Computed values

formula	space group	case	observed	method	remark	result
Mn2FeB2 (101)	P4/mbm, tetragonal	film 9.0 angstroms in thickness	-	HSE06	-	average DOS within approximately ±0.2 eV of the Fermi level 0.327 states/eV per atom; spin polarization ratio near the Fermi energy 12.40 %; maximum atom-resolved spin moment 3.634 μB
WMoIr3Co3	P-6m2, hexagonal	-	-	HSE06	-	average DOS within approximately ±0.4 eV of the Fermi level 0.327 states/eV per atom; spin polarization ratio near the Fermi energy -10.02 %; maximum atom-resolved spin moment 1.795 μB
Ta5Rh4Pd	P4/mmm	(110) surface, 8.0 Å film	-	HSE06	doubtful: it includes the strain energy of another functional's geometry	specific surface energy 2.8 J/m2
Ba2TaNbO6	Fm-3m, cubic	In incorporated on the Ta sublattice, sublattice concentration 1/4	-	optB88-vdW	doubtful: it includes the strain energy of another functional's geometry	substitution energy E_sub 3.4 eV
SrCr2As2	I4/mmm, tetragonal	neutral Sr vacancy defect, calculated in a cell of 25 atoms	-	vdW-DF-C09	not the ground state	average DOS within approximately ±0.4 eV of the Fermi level 0.663 states/eV per atom; spin polarization ratio near the Fermi energy -14.14 %; net spin magnetisation per cell 24.71 μB; maximum atom-resolved spin moment 2.608 μB
Nb4Co3	P6/mmm, hexagonal	-	-	SOGGA	-	average DOS within approximately ±0.4 eV of the Fermi level 1.072 states/eV per atom
Pt4Pd3 (010)	Immm, orthorhombic	film 7.8 angstroms in thickness	-	HSE06	-	calculated band gap 0.0 eV
BaPd6Si4	P-6m2	-	-	OFR2	-	average DOS within approximately ±0.4 eV of the Fermi level 0.410 states/eV per atom
Ca2Mg3Ag (10-10)	P6_3/mmc, hexagonal	film 10.5 angstroms in thickness	-	PET-OMat-S (machine-learned potential)	-	specific surface energy 0.6 J/m2
RuTlTeO6	P312	neutral O interstitial, 27-atom cell	-	r2SCAN	-	average DOS within approximately ±0.4 eV of the Fermi level 0.236 states/eV per atom; spin polarization ratio near the Fermi energy -27.47 %; net spin magnetisation per cell 3.573 μB; maximum atom-resolved spin moment 1.532 μB
PtAu	P4/mmm	-	-	MACE-MPA-0 (machine-learned potential)	doubtful: the cell and its end members may not have kept one structure	mixing energy relative to Pt and Au in the Fm-3m structure 78.60 meV per atom
aragonite calcium carbonate (001)	-	film 11.9 angstroms in thickness	CaCO3 (R-3c): surface energy = 0.23 J/m² (single crystal, 298 K)	PET-OMat-S (machine-learned potential)	-	specific surface energy 0.6 J/m2
TaMoRh8	Cmmm, orthorhombic	-	-	PET-OMat-S (machine-learned potential)	-	B0 236 GPa
MgHfN2	R-3m, rhombohedral	-	-	GAM	doubtful: it includes the strain energy of another functional's geometry	formation enthalpy -0.8 eV atom⁻¹
ZrTa2	Fd-3m	neutral Ta vacancy, 24-atom cell, Ta-rich	-	r2SCAN	-	formation energy E_f 1.4 eV
ruthenium (Ru)	R-3m, rhombohedral	(11-20) slab, film 6.7 angstroms in thickness	-	AM05	-	average DOS within approximately ±0.2 eV of the Fermi level 1.293 states/eV per atom
Ti3In (110)	Fm-3m, cubic	film 6.9 angstroms in thickness	-	HSE06	-	average DOS within approximately ±0.2 eV of the Fermi level 0.478 states/eV per atom; spin polarization ratio near the Fermi energy -2.74 %
Ni2PO5	Fddd, orthorhombic	neutral Ni vacancy defect, calculated in a cell of 32 atoms	-	HSE06	-	average DOS within approximately ±0.4 eV of the Fermi level 0.017 states/eV per atom; net spin magnetisation per cell 0.000 μB; maximum atom-resolved spin moment 1.745 μB
Pb4S3Se	Cmmm	Bi substituting for Pb (next to 5 S and 1 Se), 1 in 16	-	r2SCAN+rVV10	-	substitution energy E_sub 1.2 eV
SrOs2O6 (10-11)	P-31m, trigonal	film 13.6 angstroms in thickness	-	PBEsol	-	specific surface energy 0.8 J/m2
Ag3TaSSe3	R3m, rhombohedral	neutral Ag vacancy defect, relative to the pure elements, supercell of 32 atoms	-	r2SCAN	-	formation energy E_f 1.0 eV
Zn5SSe2Te2 (100)	I-4m2, tetragonal	film 4.1 angstroms in thickness	-	HISS+SOC	-	calculated band gap 3.0 eV
Ti2Co3Ir	Pmn2_1, orthorhombic	-	-	r2SCAN	-	average DOS within approximately ±0.4 eV of the Fermi level 0.886 states/eV per atom
HgZn3Te4 (010)	Cm, monoclinic	film 8.7 angstroms in thickness	-	BEEF-vdW	-	E_vac − E_VBM 5.4 eV